DFT results

Calculations on the gas-phase dissociation ZnMe(NEt2)⁻ → ZnMe⁻ + NEt2 with ωB97M-V//ωB97X-D3(BJ) (remark: not checked against measurements; the ion is at best metastable) yield a dissociation energy D_0 of 1.79 eV.
Calculations on a recoiling Ge atom in SiGe (space group F-43m) (bonded to 4 Si, 144-atom cell at 0 K, kicked along [-0.08 -1 -0.75], 33° from pointing at a bonded neighbour, on a line that passes 0.6 Å from the Ge atom 3.9 Å ahead, one trajectory after a recoil of 17.2 eV) with r2SCAN molecular dynamics yield a PKA kinetic energy at t = 6.34 fs of 15.95 eV, a PKA kinetic energy at t = 8.07 fs of 15.16 eV, a PKA kinetic energy at t = 11.67 fs of 13.08 eV, a PKA kinetic energy at t = 17.68 fs of 9.87 eV, a PKA kinetic energy at t = 26.45 fs of 7.76 eV and a PKA kinetic energy at t = 39.77 fs of 5.05 eV.
With r²SCAN, we obtain for anion-substituted WZ ZnO ([Se] = 8.33% of anions) (stress-free, Zn48O44Se4 cell) (remark: not checked against measurements) an ε⊥^S (static, E ⊥ c) of 9.42 and a static dielectric constant parallel to c at constant strain, ε∥^S of 10.63.
Calculations on the post-reaction complex of the ligand exchange B(CH3)3 + AlH3 → BH(CH3)2 + AlH2(CH3) in the gas phase (singlet) with r2SCAN-D4//ωB97X-D3(BJ) (remark: not checked against measurements) yield a ΔH_298 with respect to the isolated reactants of -122.3 kJ/mol.
With rev-vdW-DF2, we obtain for P adlayer on the Mo(110) surface (1.12 nm² cell) a mean formation energy per adsorbate at 0.9 per nm², against PH3(g) and H2(g) of -2.44 eV, a mean formation energy per adsorbate at 2.7 per nm², against PH3(g) and H2(g) of -2.50 eV, a mean formation energy per adsorbate at 5.3 per nm², against PH3(g) and H2(g) of -2.22 eV, a mean formation energy per adsorbate at 8.0 per nm², against PH3(g) and H2(g) of -1.98 eV, a mean formation energy per adsorbate at 10.7 per nm², against PH3(g) and H2(g) of -1.71 eV and a mean formation energy per adsorbate at 12.5 per nm², against PH3(g) and H2(g) of -1.54 eV.
With r2SCAN on r2SCAN+rVV10 geometries, we obtain for intact adsorbed iPrOH on hydroxylated (001) surface of anatase TiO2 with 4.7 terminal OH groups per nm² (coverage 0.78 per nm²) (remark: the real surface's full reconstruction is left out) an adsorbate-induced vacuum level shift relative to the adsorbate-free surface of -0.61 eV.
With PBE0-D3(BJ), we obtain for the gas-phase reaction CuCl(CNMe) → CuCl + CNMe (CNMe: methyl isocyanide) (remark: this method missed its lab check) a DH_298 (bond dissociation enthalpy) of 221.0 kJ/mol and a reaction entropy at 298 K and 1 bar of 148 J/(mol K).
With HSE06-D3(BJ)//r2SCAN+rVV10, we obtain for an inhibitor layer of butanethiol (bound by BuSH + Cl* → C4H9S* + HCl) on Si(100)-(2×1):Cl with one Cl per dimer atom (1.18 nm² cell) (remark: r2SCAN+rVV10 missed its lab check on layers' densities and losses; this layer may not form) a reaction energy per additional molecule on increasing the coverage from 5.1 to 5.9 nm⁻² of 0.45 eV.
With rev-vdW-DF2 on r2SCAN+rVV10 geometries, we obtain for the reaction Si-O + NH3 → Si-NH2 + H-O of one molecule with one Si-O bond in OSG (SiCOH) with a Si-CH2-Si to Si-O-Si ratio of 1:3 (Si32C16O48H32 cell) (at one 1.62 Å bond picked as typical, with the attacked Si bonded to 4 O, and the leaving O to 2 Si at an angle of 136° to the bond) (remark: barely checked against measurements; the glass is a bond-switching model; probably about 0.2 eV too low, to judge by coupled cluster on molecules) an E(TS) − E(free molecule) − E(empty glass) of 1.94 eV and a barrier height from the molecule's lowest-energy configuration adjacent to the bond of 2.00 eV.
Calculations on diffusion of the Sc vacancy along the Σ5 (310)[001] symmetric tilt grain boundary in L12 Al3Sc with PBEsol (remark: not checked against measurements) yield a segregation energy referenced to the identical defect in bulk Al3Sc (negative values favor segregation) of -0.52 eV.
Calculations on an O atom (bonded to 2 In, 1 Ga and 1 Zn; 3.62 Å from the defect) at interstitial H (charge -1; as a hydroxyl; nearest metals Zn at 2.4 Å, Ga at 2.5 Å, Ga at 2.7 Å, Zn at 2.9 Å and Zn at 2.9 Å) in amorphous-phase InGaZnO4 with LAK on r2SCAN geometries (remark: such values missed their lab check; a learned potential made the glass; it may ionize in a larger cell; metals trap two of the electrons, and in HSE06 such forms are almost never as stable as charge +1) yield a ¹⁷O NMR quadrupolar coupling parameter C_Q of 3.28 MHz.
Calculations on an isolated pair of neutral C and Ba atoms (lowest electronic state found) with scalar-relativistic r2SCAN yield a HOMO energy at 0.15 Å of -1.58 eV, a HOMO energy at 0.2 Å of -1.76 eV, a HOMO energy at 0.25 Å of -1.52 eV, a HOMO energy at 0.3 Å of -3.18 eV, a HOMO energy at 0.35 Å of -3.36 eV and a HOMO energy at 0.4 Å of -3.43 eV.